| crystal | system | functional | remark | axial ¹⁰⁷Ag hyperfine coupling b (A∥ = a + 2b) [MHz] |
|---|---|---|---|---|
| zincite (zinc(II) oxide) | v_O-Ag_Zn associate, charge 0, spin 1/2, about Cs symmetry, nucleus: Ag with 3 O at 2.33 to 2.34 Å, part of the defect and with the most spin | DFT-HSE06 | transition-metal guests' couplings missed their lab check; this charge is never the stable one | -12.1 |
| zincblende SiGe | Ag_Si, an ordered alloy, charge +1, spin 1, about Cs symmetry, nucleus: Ag with 4 Ge at 2.52 to 2.58 Å, part of the defect, 2.52 Å from the atom with the most spin | PBEsol on HSE06 geometries | transition-metal guests' couplings missed their lab check; the orbital term is left out, and may be large | 5.44 |
| baddeleyite-type hafnia | Agᵢ, charge 0, spin 1/2, about C1 symmetry, nucleus: Ag with 3 O at 2.13 to 2.32 Å and 4 Hf at 2.57 to 2.83 Å, part of the defect and with the most spin | r2SCAN on HSE06 geometries | transition-metal guests' couplings missed their lab check; this charge is never the stable one | -10.7 |